Calculated properties

When V<sub>3</sub>Tl<sub>5</sub>O<sub>12</sub> (C2/c) is calculated with r2SCAN+U, the density ρ is 6.64 g/cm3 and the formation energy with respect to competing phases is 35 meV per atom.
We ran HSE06 on HgWS2 (R3m) and found that its calculated E<sub>g</sub> is 0.34 eV.
We ran Boltzmann equation in PET-MAD, on a structure that the potential relaxed and DFT didn't on Cd<sub>3</sub>PbNa<sub>2</sub>O<sub>6</sub> (P3<sub>1</sub>12) (temperature: 300) and found that its relative coherence contribution to the lattice thermal conductivity at 300 K (BTE, machine-learned potential) is 25.17 %, its 4ph share of the total scattering rate of heat-carrying phonons at 300 K (phonon BTE with an ML potential) is 11.6 %, its MLIP-BTE mean free path Λ<sub>50</sub> at 50% thermal conductivity accumulation at 300 K is 25.8 nm, its lattice thermal conductivity along the a axis at 300 K from the Boltzmann transport equation with a machine learning interatomic potential is 2.67 W m-1 K-1, its MLIP-BTE κ<sub>l</sub> ∥ b at 300 K is 2.67 W m-1 K-1 and its c-axis lattice thermal conductivity at 300 K from the Boltzmann transport equation with a machine-learned potential is 1.66 W m-1 K-1.
We ran HSE06 on GaCuSi<sub>2</sub>As<sub>4</sub> (I-42m) and found that its formation energy from the elements is -0.18 eV per atom.
When Hf<sub>2</sub>C (R-3m) is calculated with r2SCAN+D4, the atomic volume is 16.3 Å³ per atom.
We ran r2SCAN on Sc<sub>4</sub>NiN<sub>3</sub> (P4/nmm) (remark: the magnetic order is undecided) and found that its magnetic moment is 0.05 μ_B/atom.
When ZnCu<sub>2</sub>Ge<sub>5</sub>P<sub>8</sub> (P-4) is calculated with HSE06, the calculated E<sub>g</sub> is 0.51 eV.
When NbS<sub>2</sub> (C2/m) is calculated with r2SCAN+rVV10, the formation energy from the elements is -1.20 eV per atom. When NbS2 (phase not stated) is measured, the formation enthalpy is -1.23 eV/atom (298.15 K).